clean W(110), reaction [C6H13S]* + HfCl4 → Cl* + [C6H13S]HfCl3 at a full inhibitor layer of hexanethiol (bound by HexSH → C6H13S* + ½ H2; 6.1 per nm²), less one molecule per cell,, 1.48 nm² cell | r²SCAN+rVV10 (remark: not checked against measurements; from a constrained structure, not a true saddle; the reference layer relaxed to a lower form; the top may be a constrained point on the way into the layer) | transition-state energy relative to the separated reactants 1.44 eV
AlMe3 adsorbed on GaN(0001), with NH2 on three in four of the top Ga atoms and NH3 on the rest, coverage 0.95 per nm², intact | rev-vdW-DF2//r²SCAN+rVV10 (remark: not checked against measurements; the slab has an unscreened polarization field) | adsorption energy relative to ½ Al2Me6 -0.47 eV
pristine (101) facet of anatase TiO2, etch step CH2F2(g) → CH2F (on 1 O and 1 Ti) + F (on 1 Ti) (CH2F2 breaking its C-F bond), 1.16 nm² cell | r²SCAN+rVV10 | change in the slab's outward dipole per simulation cell from the unreacted surface to the products before desorption 0.05 e Å
otherwise Cl-passivated Si(001)-2×1 surface, reaction PH3(g) → PH2* + H* (dissociative adsorption) at the two atoms of one dimer (bare Si and bare Si), 2.36 nm² cell | RPBE//r²SCAN+rVV10 (remark: not checked against measurements) | adsorption energy before reaction (negative if bound) -0.82 eV | overall reaction energy, from the separated reactants to the product -1.83 eV